Calculated properties

Q: What does r2SCAN meta-GGA give for a Ga atom (neighbours O at 1.84, 1.85 and 1.85 Å; nearest metal Zn at 3.13 Å; 1.65 Å from the defect) with the most spin in its sphere at an O vacancy (charge +1; the missing O was bonded to 2 Ga and 1 Zn; nearest metals Ga at 1.6 Å, Ga at 1.9 Å, Zn at 2.2 Å, Zn at 3.0 Å and Zn at 3.4 Å) in amorphous Ga-Zn oxide (Ga:Zn = 1:5) (remark: a learned potential made the glass; the structure isn't a minimum in HSE06; this form is never the stable one in HSE06)?
A: The net s spin on the atom (in its PAW sphere) is 0.056 electrons, the net p spin on the atom (in its PAW sphere) is 0.086 electrons and the net d spin on the atom (in its PAW sphere) is 0.011 electrons.

Q: What does ωB97M-V//ωB97X-D3(BJ) give for the gas-phase dissociative ionization e⁻ + GeCl(OEt) → GeCl + OEt⁺ (rearranged) + 2 e⁻ (remark: not checked against measurements)?
A: The thermochemical threshold energy at 0 K is 10.14 eV.

Task: estimate the r²SCAN ΔSCF result for an As-site vacancy in zinc-blende AsGa [F4̄3m, No. 216] (charge +1, atom: Ga with 3 As at 2.50 to 2.60 Å and 1 Ga at 3.01 Å, 2.0 Å from the defect) (remark: such values missed their lab check, which had only other elements; one k-point can split like atoms by about 0.3 eV).
Answer: core-level Ga 2p binding-energy shift (relative to the perfect crystal) 0.01 eV, initial-state part of the Ga 2p shift (relative to the perfect crystal) 0.16 eV and final-state (screening) part of the Ga 2p shift (relative to the perfect crystal) -0.15 eV

Q: What does r²SCAN+rVV10//rev-vdW-DF2 give for the reaction Nb(CH3)3Cl2(g) + 3/2 Si2H6(g) → NbSi2(s) + SiCl2(g) + 3 H2(g) + 3 CH4(g) (remark: this method missed its lab check, putting depositions too far uphill)?
A: The electronic reaction energy is -3.28 eV, the reaction free energy with each gas at 1 bar (200 °C) is -5.41 eV, the reaction free energy with each gas at 1 bar (300 °C) is -5.85 eV and the reaction free energy with each gas at 1 bar (400 °C) is -6.29 eV.

Q: What does r2SCAN meta-GGA give for cubic Pt [Fm3̄m, No. 225] (under (001)[100] shear, all other stress components relaxed) (remark: a lower, probably false magnetic state was set aside)?
A: The shear modulus (at small strain) is 51 GPa.

Q: What does rev-vdW-DF2 give for the NiSi(010) surface step HCHO(ad) → CH₂(ad) + O(ad) (Ni/Si-terminated, cell edges b < a < c) (remark: this method missed its lab check)?
A: The activation barrier from the adsorbed reactant is 1.33 eV and the energy of the transition state relative to the gas-phase reactant is -1.04 eV.

Q: What does rev-vdW-DF2 on r²SCAN+rVV10 geometries give for the reaction Si-H + H2O → Si-OH + H2 of one molecule with one Si-H bond in hydrogenated amorphous silicon carbide (SiC:H) with 42% H (modelled as Si40C44H60) (at one 1.48 Å bond picked as typical, with the attacked Si bonded to H at 1.48, C at 1.92, C at 1.93 and C at 2.03 Å, and the leaving H to 1 Si) (remark: not checked against measurements; the glass is a bond-switching model)?
A: The energy of the molecule beside the bond before it reacts (relative to the free gas and the empty glass) is -0.08 eV.

Q: What does r²SCAN+rVV10 give for arsenic substituting for nitrogen at the 180-degree domain wall on (213̄0) in wurtzite GaN (an IDB* broken by a kink at every 2.5 cells, which steps forward by shifting these kinks along, carrying one defect of charge 0 on every 87 Å² of wall) (remark: not checked against measurements)?
A: The barrier for the wall to step through the defect (easier direction) is 0.899 eV, the barrier for the wall to step through the defect (harder direction) is 0.908 eV, the highest overall climb for the wall to pass the defect (easier direction) is 1.269 eV, the highest overall climb for the wall to pass the defect (harder direction) is 1.308 eV and the barrier for the same area of wall without the defect is 1.138 eV.

Q: What does r2SCAN meta-GGA give for an O atom (neighbours Ga at 1.88 Å (which has 4 O), Zn at 2.04 Å (3 O), In at 2.12 Å (5 O), Zn at 2.15 Å (5 O); 2.56 Å from the defect) at an O vacancy (charge 0; the missing O was bonded to 2 In and 2 Zn; nearest metals In at 1.8 Å, Zn at 2.0 Å, Zn at 2.1 Å, In at 2.4 Å and Zn at 3.2 Å) in amorphous oxide with a metal composition of In:Ga:Zn = 3:1:1 (remark: not checked against measurements; a learned potential made the glass; with the core hole its sign may differ)?
A: The initial-state O 1s binding-energy shift (relative to its element's mean in the defect-free film) is 0.68 eV and the initial-state O 1s binding-energy shift (relative to the same atom without the defect) is 0.34 eV.

Task: estimate the LAK on r²SCAN geometries result for an O atom (bonded to 2 In and 1 Zn; 3.32 Å from the defect) at an O vacancy holding one H (charge -1; as H on metal; the missing O was bonded to 3 In; nearest metals In at 2.0 Å, In at 2.0 Å, In at 2.2 Å, In at 3.3 Å and In at 3.8 Å) in amorphous InZnO_x (In/Zn = 2/1) (remark: such values missed their lab check; a learned potential made the glass; the structure isn't a minimum in HSE06; it may ionize in a larger cell; metals trap two of the electrons, and in HSE06 such forms are almost never as stable as charge +1; includes a lasting rearrangement of the glass).
Answer: quadrupole coupling C_Q of ¹⁷O 3.66 MHz

Task: estimate the a mean-field microkinetic model on rev-vdW-DF2 (worse than guessing on published processes) result for thermal ALD of Ir on Ir(111) from Ir(C2H4)2(acac), then NH3, then H2 (doses: 10 Pa for 2 s then 100 Pa for 10 s then 100 Pa for 10 s, with 5 s purges, acac: acetylacetonate) (remark: this model missed its lab check; the model has no sink for the precursor's carbon, so any that stays limits growth; no sign that the precursor is stable; rests on which adsorbates are assumed to crowd each other; the precursor may go on decomposing, so the real window may end far lower; the film may be impure).
Answer: highest temperature of the ALD window (scanned from 50 to 400 °C) 400 °C

Q: What does HSE06 on r²SCAN+rVV10 geometries give for Gd,Si-codoped polar orthorhombic (Pca2_1) ZrO₂ with Gd on 6.25% and Si on 3.12% of the cation sites and compensating vacancies on 1.56% of the O sites (no applied stress, one SQS realization with cell contents Zr₂₉Gd₂SiO₆₃) (remark: not checked against measurements; 4f levels left out)?
A: The calculated band gap (counting any defect levels) is 5.2 eV.

Q: What does r2SCAN meta-GGA give for La at the Hf position in m-HfO₂ (M_tot = 1 μ_B at q = 0, M_tot = 0 μ_B at q = -1) (remark: this method missed its lab check)?
A: The transition level above valence band (0/-1) is 0.16 eV and the transition level below conduction band (0/-1) is 4.43 eV.

Q: What does r2SCAN meta-GGA give for Al on Ga's site next to Zn on Ga's site in InGaZnO4 [P2/m] (Ga and Zn ordered in rows, charge -1, atom: O with 3 Zn at 1.94 to 1.98 Å and 1 Al at 1.95 Å, 2.0 Å from the defect)?
A: The Bader charge of O (ground state) is -1.38 e and the change in the Bader charge of O (from the perfect crystal) is -0.08 e.

Q: What does ωB97M-V//ωB97X-D3(BJ) give for the reactant complex of the gas-phase reaction Si(CH3)3(OCH3) + SiF(OSiH3)3 → SiF(CH3)3 + Si(OCH3)(OSiH3)3 (singlet; second reactant: a molecular model of a fluoride; surface modeled: silica) (remark: not checked against measurements)?
A: The enthalpy at 298 K relative to the separated reactants is -32.3 kJ/mol.

Task: estimate the RPA+rSE@PBEsol//r²SCAN+rVV10 result for AlMe2Cl adsorbed on hydroxylated bixbyite Y2O3(111), with 3.1 bridging OH per nm² (intact molecule, surface coverage 0.52 nm^-2) (remark: not checked against measurements; counts from the monomer, though the vapour can be largely dimers).
Answer: adsorption energy (negative if bound) -3.22 eV